Simulation summary

hafnon (HfSiO₄), complex formed by a Hf vacancy defect and P incorporated on the Si sublattice, charge -1, atom: Hf with 7 O at 1.96 to 2.22 Å, 3.6 Å from the defect by HSE06 ΔSCF on r²SCAN geometries (remark: such values missed their lab check, which had only other elements; the frozen core may make Hf's shifts 10 to 20% too large) => Hf 4f XPS chemical shift relative to the defect-free host -0.53 eV
orthorhombic Hf₀.₅Zr₀.₅O₂(100) slab supported on non-crystalline SiO₂, Hf atom (bonded to 6 O at 2.10 to 2.20 Å; 2.1 Å from the defect's centre; 3.6 Å into the orthorhombic Hf0.5Zr0.5O2 from the interface) at an O vacancy (charge 0; 4.5 Å into the orthorhombic Hf0.5Zr0.5O2 from the interface) in a stack by r²SCAN ΔSCF on HSE06 geometries (remark: atoms' shifts narrowly missed their lab check; one small model of the interface; the alloy is an ordered stand-in; the frozen core made Hf's shifts 21% too large in test molecules) => ΔE_B(Hf 4f) relative to the mean defect-free o-Hf₀.₅Zr₀.₅O₂ line -0.29 eV